Simulation summary

compound & space group & functional & formation energy per atom [eV per atom] \\
\hline
W$_6$MgO$_{12}$ & R$\bar{3}$, rhombohedral & r2SCANh & -2.09 \\